Calculated properties

Q: What does r²SCAN+rVV10 give for a neutral H interstitial in monoclinic Cs2BeO2 (cesium beryllium oxide) in C2/m (relative to the pure elements, supercell of 30 atoms) (remark: doubtful: it includes the strain energy of another functional's geometry)?
A: The defect formation enthalpy ΔH_f is 1.43 eV.

Q: What does r²SCAN+SOC give for a neutral vacancy on the Zr sublattice in hexagonal HfZrNbN3 (hafnium zirconium niobium nitride) in P-6m2 (relative to the pure elements, supercell of 48 atoms) (remark: doubtful: it includes the strain energy of another functional's geometry)?
A: The defect formation enthalpy ΔH_f is 3.22 eV.

Task: estimate the HSE06 hybrid DFT result for a neutral vacancy on the O sublattice (5-fold site) in rhombohedral LaBiRu2O6 (lanthanum bismuth ruthenium oxide) in R3 (relative to the pure elements, supercell of 30 atoms) (remark: doubtful: it includes the strain energy of another functional's geometry).
Answer: defect formation enthalpy ΔH_f 3.72 eV

Task: estimate the MACE-MPA-0+D3(BJ) (machine-learned potential) result for neutral Se on the S site (next to 3 Ti) in trigonal TiSnSSe3 in P3m1 (relative to the pure elements, supercell of 36 atoms).
Answer: defect formation enthalpy ΔH_f 0.31 eV

Q: What does r2SCAN meta-GGA give for a neutral Li interstitial in La3CdAlS7 in P63 (24-atom cell, from the pure elements)?
A: The defect formation enthalpy ΔH_f is 0.24 eV.

Q: What does mBEEF give for a neutral vacancy on the W sublattice in tetragonal intermetallic W2Al5 in P4/mbm (42-site supercell, μ_W at the W-rich limit) (remark: doubtful: it includes the strain energy of another functional's geometry)?
A: The defect formation enthalpy ΔH_f is 1.10 eV.

Task: estimate the DFT-LDA result for a neutral vacancy on the W sublattice in cubic SrW4O12 (strontium tungsten oxide) in Im-3m (relative to the pure elements, supercell of 34 atoms) (remark: doubtful: it includes the strain energy of another functional's geometry).
Answer: defect formation enthalpy ΔH_f 13.82 eV

Q: What does SevenNet-l3i5 (machine-learned potential) give for a neutral vacancy on the Sn sublattice (next to 4 S and 2 Se) in a sheet of SnSSe (relative to the pure elements, supercell of 24 atoms)?
A: The defect formation enthalpy ΔH_f is 2.94 eV.

Q: What does r2SCAN meta-GGA give for a neutral vacancy on the Br sublattice in tetragonal Tl2PtCl5Br in I4mm (relative to the pure elements, supercell of 36 atoms)?
A: The defect formation enthalpy ΔH_f is 1.52 eV.

Task: estimate the PET-OMat-S (machine-learned potential) result for a neutral Ni vacancy (site 3 of 3) in Y4Ni3Bi8 in P-4m2 (30-atom cell, from the pure elements).
Answer: defect formation enthalpy ΔH_f 0.44 eV

Q: What does vdW-DF-cx give for a neutral vacancy on the Ga sublattice (4-fold site) in tetragonal intermetallic Sr2Au4InGa3 in P-4m2 (relative to the pure elements, supercell of 30 atoms) (remark: doubtful: it includes the strain energy of another functional's geometry)?
A: The defect formation enthalpy ΔH_f is 1.34 eV.

Task: estimate the r2SCAN meta-GGA result for a neutral Xe interstitial in orthorhombic Sc2ZrO (scandium zirconium oxide) in Cmmm (relative to the pure elements, supercell of 36 atoms).
Answer: defect formation enthalpy ΔH_f 7.53 eV

Task: estimate the PBEsol+D3(BJ) result for a neutral vacancy on the Rb sublattice in tetragonal RbPb2Br5 (rubidium lead bromide) in I4/mcm (relative to the pure elements, supercell of 32 atoms) (remark: doubtful: it includes the strain energy of another functional's geometry).
Answer: defect formation enthalpy ΔH_f 5.45 eV

Task: estimate the MACE-MPA-0 (machine-learned potential) result for a neutral vacancy on the Hg sublattice in monoclinic HgZn3S3Te in Cm (relative to the pure elements, supercell of 32 atoms).
Answer: defect formation enthalpy ΔH_f 0.11 eV

Q: What does DFT (PBEsol) give for a neutral Rh vacancy (site 1 of 3) in Rh5Sn in Cmmm (36-atom cell, Rh-rich)?
A: The defect formation enthalpy ΔH_f is 1.12 eV.

Task: estimate the DFT-LDA result for a neutral vacancy on the S sublattice (site 1 of 7) in monoclinic W3VS7Se in Pm (relative to the pure elements, supercell of 24 atoms) (remark: doubtful: it includes the strain energy of another functional's geometry).
Answer: defect formation enthalpy ΔH_f 3.47 eV

Q: What does r²SCAN+D3(BJ)-ATM give for a neutral vacancy on the O sublattice (site 1 of 4) in rhombohedral Sr3Al2Hf3O12 (strontium aluminum hafnium oxide) in R3 (relative to the pure elements, supercell of 40 atoms) (remark: doubtful: it includes the strain energy of another functional's geometry)?
A: The defect formation enthalpy ΔH_f is 6.87 eV.

Q: What does PET-OMat-S (machine-learned potential) give for a neutral vacancy on the B sublattice in cubic CsB3H3 in Fm-3m (relative to the pure elements, supercell of 28 atoms)?
A: The defect formation enthalpy ΔH_f is 2.64 eV.

Task: estimate the rev-vdW-DF2 result for a neutral vacancy on the Sb sublattice (site 3 of 5) in trigonal BiSb5Te9 in P3m1 (relative to the pure elements, supercell of 45 atoms) (remark: doubtful).
Answer: defect formation enthalpy ΔH_f 1.76 eV

Q: What does HSE06 hybrid DFT give for neutral Te on the Pb site (next to 2 S and 4 Te) in triclinic Pb2STe in P-1 (relative to the pure elements, supercell of 32 atoms) (remark: doubtful: it includes the strain energy of another functional's geometry)?
A: The defect formation enthalpy ΔH_f is 1.62 eV.

Task: estimate the r2SCAN meta-GGA result for a neutral vacancy on the Sn sublattice (next to 6 Mg and 6 Sn) in rhombohedral intermetallic MgSn2 in R32 (24-site supercell, μ_Sn at the Sn-rich limit) (remark: doubtful: it includes the strain energy of another functional's geometry).
Answer: defect formation enthalpy ΔH_f 0.07 eV

Q: What does PET-OMAD-S (machine-learned potential) give for neutral Sr on the Rh site in tetragonal intermetallic SrRhNiGa2 in I-4m2 (relative to the pure elements, supercell of 25 atoms)?
A: The defect formation enthalpy ΔH_f is 3.50 eV.

Task: estimate the BEEF-vdW result for neutral As on the P site (next to 4 B) in monoclinic AlB2P2As in P21 (relative to the pure elements, supercell of 48 atoms) (remark: doubtful: it includes the strain energy of another functional's geometry).
Answer: defect formation enthalpy ΔH_f 0.50 eV

Q: What does DFT (PBEsol) give for a neutral vacancy on the Rh sublattice (4-fold site) in tetragonal intermetallic Ba2Rh3IrSn4 in P-4m2 (relative to the pure elements, supercell of 30 atoms)?
A: The defect formation enthalpy ΔH_f is 0.81 eV.

Task: estimate the vdW-DF2 result for a neutral vacancy on the Sb sublattice (site 4 of 4) in monoclinic Ga5AlAs2Sb4 in Cm (relative to the pure elements, supercell of 36 atoms) (remark: doubtful: it includes the strain energy of another functional's geometry).
Answer: defect formation enthalpy ΔH_f 0.68 eV

Q: What does r2SCAN meta-GGA give for a neutral In-on-Mn antisite in MnIn2GeO6 in R3 (40-atom cell, from the pure elements)?
A: The defect formation enthalpy ΔH_f is 1.65 eV.

Q: What does DFT (PBEsol) give for neutral Y on the Ba site in tetragonal intermetallic Ba2YAg3Bi4 in P-4m2 (relative to the pure elements, supercell of 30 atoms) (remark: doubtful)?
A: The defect formation enthalpy ΔH_f is 1.66 eV.

Q: What does DFT (PBEsol) give for a neutral vacancy on the Zr sublattice (site 2 of 2) in triclinic YHf2Zr3N6 (yttrium hafnium zirconium nitride) in P-1 (relative to the pure elements, supercell of 36 atoms)?
A: The defect formation enthalpy ΔH_f is 3.15 eV.

Q: What does HSE06 hybrid DFT give for neutral Bi on the Te site in monoclinic La4BiAs2Te in P2/m (relative to the pure elements, supercell of 32 atoms) (remark: doubtful: it includes the strain energy of another functional's geometry)?
A: The defect formation enthalpy ΔH_f is 1.34 eV.

Q: What does HSE06 hybrid DFT give for a neutral Cu interstitial in hexagonal MoSi2C3 in P63mc (relative to the pure elements, supercell of 48 atoms) (remark: doubtful: it includes the strain energy of another functional's geometry)?
A: The defect formation enthalpy ΔH_f is 3.30 eV.

Task: estimate the DFT (PBEsol) result for neutral Mg on the Ga site in rhombohedral InGaMgO4 (indium gallium magnesium oxide) in R3m (relative to the pure elements, supercell of 28 atoms).
Answer: defect formation enthalpy ΔH_f 0.40 eV

Task: estimate the PET-MAD-S 1.6 (machine-learned potential) result for neutral W on the Mo site in hexagonal W2MoN3 (tungsten molybdenum nitride) in P-6m2 (relative to the pure elements, supercell of 24 atoms).
Answer: defect formation enthalpy ΔH_f 0.58 eV